Calculated properties

Formula	Symmetry	Case	Theory	Remark	Result
IrPtGe2	Pmc21	-2.4% biaxial strain in the (010) plane	DFT-PBEsol	-	density of states within about 0.2 eV of the Fermi level 0.160 states/eV per atom
Pb4S3Se	Pmmm	-2.4% biaxial strain in the (001) plane	DFT-r2SCAN	-	lattice constant a 4.160 Å; lattice constant b 5.883 Å; lattice constant c 8.686 Å; density 7.843 g/cm³; mean distance to the nearest neighbour 2.942 Å; shortest distance from S to its first shell of neighbours 2.942 Å
Mg4S3Te	P3m1	-	DFT-r2SCAN	without LO-TO splitting	top optical phonon 394 cm⁻¹
TiSiO4	Cmmm	-	SevenNet-l3i5 (machine-learned potential)	-	lowest optical phonon at the zone centre (negative if imaginary) 143.5 cm⁻¹